Computed values

Task: estimate the LDA (VWN) result for monoclinic Cu5Ag in P2/m.
Answer: density of electronic states g(E) within roughly 0.4 eV on either side of the Fermi level 0.308 states/eV per atom

Q: What does PBEsol give for tetragonal BaGa2Te4 in P4/nbm (remark: doubtful: the gap is so narrow that the bands may be inverted)?
A: The m_e* is 0.20 m0.

Q: What does r2SCAN give for tetragonal Ti3RuNiCu in P4mm?
A: The volume per atom is 14 A^3/atom.

Task: estimate the r2SCAN result for trigonal RbKLiRhH6 in P3m1 (remark: without LO-TO splitting).
Answer: highest Γ-point phonon frequency 1860 cm⁻¹

Q: What does r2SCAN give for Ti4V4C3N in I4mm (remark: without LO-TO splitting)?
A: The highest Γ-point phonon frequency is 661 cm⁻¹.

Task: estimate the v2-sregTM result for TaCo2Ga in Fm-3m (-1.2% biaxial strain in the (001) plane).
Answer: density of electronic states g(E) within roughly 0.2 eV on either side of the Fermi level 0.214 states/eV per atom, ⟨v_F⟩ 4.484 10⁵ m/s, near-E_F spin polarization 99.97 % and largest local spin magnetic moment μ_spin 1.058 Bohr magnetons

Q: What does PET-OMat-S (machine-learned potential) give for rhombohedral KIrS2 in R3m?
A: The volume per atom is 21 A^3/atom.

Q: What does HISS give for tetragonal LaAu4ZnIn in I-4m2 (constrained to the SrAu4ZnIn lattice)?
A: The computed E_gap is 0.0 eV.

Task: estimate the optB86b-vdW result for cubic Li6Ag2B in Fm-3m.
Answer: formation energy per atom 0.2 eV per atom

Task: estimate the r2SCAN result for cubic LiTaIrAl in F-43m (+4.5% biaxial strain in (001), no Poisson relaxation) (remark: without LO-TO splitting).
Answer: highest Γ-point phonon frequency 415 cm⁻¹

Q: What does r2SCAN give for orthorhombic Rh3PtAl4 in Pmmm?
A: The volume per atom is 14 A^3/atom.

Q: What does SevenNet-0 (machine-learned potential) give for tetragonal YCu4Zn2 in I4/mmm (+0.75% biaxial strain parallel to (001)) (remark: without LO-TO splitting)?
A: The highest Γ-point phonon frequency is 248 cm⁻¹.